Computed values

monoclinic NaB₃O₅ [P2₁/c] was studied in r2SCAN+rVV10, where its density equals 2.57 g/cm³, its energy above competing phases equals 36 meV/atom and its cohesive energy equals 6.36 eV/atom. Experiment gives (Na2O)0.25(B2O3)0.75 (alloy, amorphous) a density of 2.266 g/cm³ (annealed glass, batch composition, Archimedes in kerosene).
Within r2SCAN meta-GGA, Be3Cl2F4 [C2/c] is found to have a density of 2.18 g/cm³, an energy above competing phases of 9 meV/atom and a cohesive energy of 4.82 eV/atom.
Within r2SCAN meta-GGA, ZnFe2TcO6 [R3] is found to have a density of 5.93 g/cm³, an energy above competing phases of 39 meV/atom and a cohesive energy of 5.04 eV/atom.
Within r2SCAN+rVV10, K3Au3As2 [R-3m] is found to have a density of 6.66 g/cm³, an energy above competing phases of -53 meV/atom and a cohesive energy of 3.08 eV/atom.